Calculated properties

crystal; symmetry; theory; calculated least direct gap [eV]; density [g/cm³]; energy above competing phases [meV/atom]
Cd2OTe; I-42d; HSE06 hybrid DFT; 0.62; 6.42; 108